Computed values

Formula, Space group, Case, Theory, Remark, Result, lab value
rutile ruthenium oxide, -, (001) plane strained biaxially by -1.2%, PBEsol, -, strain normal to the (001) plane 0.908 %, -
NaAg4Sb2, R-3m, +1.5% uniaxial strain along [1-100], PBEsol, -, "density of states within about 0.2 eV of the Fermi level 0.285 states/eV per atom; energy relative to the unstrained cell 0.536 meV/atom; uniaxial stress, positive in tension 0.558 GPa", -
W3MoO12, Pmm2, -, PET-OMat-S (machine-learned potential), without LO-TO splitting, highest zone-center phonon frequency 988 cm-1, -
Cd3SeTe2, P3m1, -, bond-order (force field), without LO-TO splitting, highest zone-center phonon frequency 211 cm-1, -
Na2Bi2Te3Se, Imm2, -, LDA, -, computed band gap 0.37 eV, -
Zn4S3Se, P3m1, -, PBEsol, without LO-TO splitting, highest zone-center phonon frequency 336 cm-1, -
SnPtSe4, -, "atomically thin sheet, both in-plane lattice constants changed by +1.5%", PBEsol, -, electron affinity 4.68 eV, -
SnZnO2, Cm, -, PBE+D3(BJ), -, hole mass (harmonic mean over directions) 0.356 m_e, -
Fe2Si, P63/mmc, -, LDA, -, net magnetic moment 0.73 μB/atom, -
Mo3CrN4, C2/m, +1.5% uniaxial strain parallel to [0001], PBEsol, -, "density of states within about 0.4 eV of the Fermi level 0.550 states/eV per atom; largest spin moment on one atom 0.941 μB; energy relative to the unstrained cell 4.139 meV/atom; uniaxial stress, positive in tension 9.690 GPa", -
Nb2CN, Pmm2, -1% biaxial strain in the (100) plane, SevenNet-l3i5 (machine-learned potential), without LO-TO splitting, highest zone-center phonon frequency 602 cm-1, -
PbCoF5, P2_1/c, -, r2SCAN, -, net magnetic moment 0.00 μB/atom, -
HfTi3O8, C2/m, (100) plane strained biaxially by +1%, PBEsol, -, lattice constant a 9.150 Å; lattice constant b 6.088 Å; lattice constant c 4.700 Å; density 5.709 g/cm³; mean distance to the nearest neighbour 1.967 Å; shortest distance from Ti to its first shell of neighbours 1.946 Å, -
LiZr2S4, C2/m, (100) plane strained biaxially by -3.6%, PBEsol, -, volume 18.6 Å³/atom, -
EuMn2Fe2Ge2, Pmn2_1, -, PBE+U, -, net magnetic moment 0.00 μB/atom, -
Ba2BiTaO6, R-3, -, PBEsol, -, volume 15.6 Å³/atom, -
LiFeN, P63mc, -, MACE-MPA-0 (machine-learned potential), doubtful: it relaxed to a cell whose proportions differ from the given one's by over 8%, volume 10.4 Å³/atom, -
beta-trisilicon tetranitride, P6_3/m, -, PBE, -, lattice constant a 7.665 Å; lattice constant c 2.927 Å; density 3.128 g/cm³; mean distance to the nearest neighbour 1.745 Å; shortest distance from Si to its first shell of neighbours 1.743 Å; longest distance from Si to its first shell of neighbours 1.749 Å, "a = 7.608, c = 2.911 Å (hexagonal, 298 K, hexagonal form with the shorter c axis), density = 3.2 g/cm³ (β, whisker)"
ThCr2Si2-type BaCo2As2, I4/mmm, -, PBE, -, net magnetic moment 0.20 μB/atom, -
GaSBr, -, sheet, PBEsol, -, mean electron effective mass 0.70 m_e, -
InAlBi2, Amm2, -, r2SCAN, -, transverse speed of sound in a polycrystal 1.671 km/s; elastic Debye temperature 181.5 K, -
CdZn2Te3, C222_1, (100) plane strained biaxially by +1.5%, revPBE+D3, -, "hole mass (harmonic mean over directions) 0.202 m_e; energy relative to the unstrained cell 1.803 meV/atom; mean in-plane stress, positive in tension 0.628 GPa", -
GaB4N5, R3m, (10-10) plane strained biaxially by +1%, PBEsol, -, "hole mass (harmonic mean over directions) 0.897 m_e; energy relative to the unstrained cell 3.268 meV/atom; mean in-plane stress, positive in tension 7.852 GPa", -
Sc3InAlN5, Cm, (100) plane strained biaxially by +2.4%, r2SCAN, -, "hole mass (harmonic mean over directions) 0.653 m_e; mean in-plane stress, positive in tension 9.822 GPa", -